Computed values

| Crystal | Space group | Functional | Result |
|---|---|---|---|
| Tl₂PdI₂Cl₂ | Pmm2 | r²SCAN+rVV10 | distance to the next valence band 0.06 eV |
| TiMnCo₂Pt₂Al₂ | P4̄m2 | DFT-r2SCAN | calculated whole band gap of the insulating spin 0.86 eV |
| MgPd₄Sb₂ | P4/mmm | DFT-r2SCAN | volume 18 Å³/atom |
| Zr7PS12 | R-3 | DFT-r2SCAN | electrons per atom (filled shells, Zr 4d) 2.7; electrons per atom (filled shells, P 3p) 4.0; band centre from the Fermi level (filled shells, P 3p) -3.86 eV; electrons per atom (filled shells, S 3p) 4.6; band centre from the Fermi level (filled shells, S 3p) -3.42 eV |
| Ir2FeAl | Fm-3m | DFT-r2SCAN | unscreened plasma energy of free electrons 4.40 eV; lowest plasmon 20.65 eV; sunlight absorbed by an opaque piece 49 %; daylight through a 10 nm film 16 %; mean interband ε2 from 800 to 2500 nm 14 |
| Ti₆FeIr | I4/mmm | DFT-r2SCAN | field gradient Vzz (Fe) -2.80 ×10²¹ V/m²; field gradient's asymmetry (Fe) 0.00 |
| FeMoO₄Cl | P4/nmm | r²SCAN+U shifted to the HSE06 gap | refractive index at long wavelengths 2.04; electronic permittivity 4.15; refractive index at 589 nm 2.13; birefringence at long wavelengths 0.042; birefringence at 589 nm 0.057; Abbe number 14 |
| La₂CoRu₂ | Immm | DFT-r2SCAN | shear modulus 10.9 GPa; Young's modulus 31.6 GPa; Poisson ratio 0.44; density 8.50 g/cm³; hydrostatic bulk modulus 94.7 GPa; universal anisotropy index 7.9 |
| tetragonal trizinc diphosphide | - | DFT-r2SCAN | electron mass (in the ab plane) 0.19 m_e; electron mass (along c) 0.26 m_e |
| Zr₂Ti₅Ni₂Zn | P4/mbm | DFT-r2SCAN | absorption of a small sphere in water (400 to 700 nm) 14 μm²/μm³; absorption of a small sphere in water (700 to 1350 nm) 4.4 μm²/μm³ |
| CoNi₁₄Pd | Amm2 | DFT-r2SCAN | mean Bader basin volume (Co) 10.3 Å³; mean Bader basin volume (Ni) 10.7 Å³; mean Bader basin volume (Pd) 14.1 Å³ |
| CuCrAsO₆ | P4₂nm | r²SCAN+U | electrons per atom (filled shells, Cu 3d) 8.9; band centre from the valence band top (filled shells, Cu 3d) -5.31 eV; electrons per atom (filled shells, Cr 3d) 3.9; band centre from the valence band top (filled shells, Cr 3d) -3.40 eV; electrons per atom (filled shells, As 4s) 0.6; band centre from the valence band top (filled shells, As 4s) -10.30 eV |